Calculated properties

Crystal & Space group & Functional & Result \\
\hline
C$_4$H$_{12}$I$_5$N & C2/c, #15 & hybrid DFT (HSE06) & calculated direct band gap 1.94 eV; calculated band gap including spin-orbit coupling 1.74 eV; calculated minimum direct band gap with spin-orbit coupling 1.74 eV \\
Ba(O$_2$)F$_3$ & P-1, #2 & hybrid DFT (HSE06) & calculated direct band gap 2.68 eV \\
CsOsO$_4$ & I4$_1$/a, #88 & DFT (r2SCAN) & calculated direct band gap 0.70 eV; calculated band gap including spin-orbit coupling 0.55 eV \\
CuAlCr$_4$Se$_8$ & F-43m, #216 & hybrid DFT (HSE06) & calculated direct band gap 1.23 eV \\